{"compound": "orthorhombic ordered Mg0.5Cd0.5S", "space_group": "Pmc2_1", "method": "PET-OMat-S (machine-learned potential)", "ΔH_f [eV/atom]": -1.04}
{"compound": "tetragonal TiNbMoZn", "space_group": "P4mm", "system": "(110) surface plane, 4.6 Å film", "method": "BEEF-vdW", "D(E) averaged from about 0.2 eV below to about 0.2 eV above E_F [states/eV per atom]": 1.105}
{"compound": "double perovskite NaLa2RuO6", "system": "Ca-on-Na substitution, 1 in 4", "method": "r²SCAN", "remark": "not the ground state", "substitution energy E_sub [eV]": -2.51}
{"compound": "V2WCr3", "space_group": "Cmmm", "system": "(100) surface, 8.3 Å film", "method": "MACE-MPA-0 (machine-learned potential)", "γ_surf [J m-2]": 2.91}
{"compound": "tetragonal MoIr2", "space_group": "I4_1/amd", "system": "(001) surface plane, 17.3 Å film", "method": "HLE17", "remark": "doubtful: the run may have ended in a false, metastable or unconverged electronic or spin state", "E_vac − E_F [eV]": 5.46}
{"compound": "GaAl3As2Sb2", "space_group": "P3m1", "system": "(11-20) surface, 4.2 Å film", "method": "r²SCAN", "γ_surf [J m-2]": 0.49}
{"compound": "Sr3As2P", "space_group": "P-62m", "method": "HSE06", "ΔH_f [eV/atom]": -1.20}
{"compound": "Zr3TiN4", "space_group": "I4/mmm", "system": "(100) surface, 6.7 Å film", "method": "LDA", "E_vac − E_F [eV]": 2.83}
{"compound": "orthorhombic Sr2CuO3", "space_group": "Immm", "method": "PBEsol+DMFT", "largest paramagnetic-state d-shell local moment at long times [Bohr magnetons]": 0.137, "largest instantaneous d-electron local moment [Bohr magnetons]": 0.760}
{"compound": "monoclinic SrCF", "space_group": "C2/m", "system": "(010) surface plane, 4.1 Å film", "method": "LDA", "E_vac − E_VBM [eV]": 4.76}
{"compound": "L12 NbRu3", "system": "Zn-on-Nb substitution, 1 in 8", "method": "LDA", "remark": "doubtful: it includes the strain energy of another functional's geometry", "substitution energy E_sub [eV]": 1.61}
{"compound": "tetragonal Ba3MgAg2", "space_group": "P4/mmm", "system": "Au-on-Ag substitution, 1 in 8", "method": "rev-vdW-DF2", "remark": "doubtful: it includes the strain energy of another functional's geometry", "substitution energy E_sub [eV]": -0.95}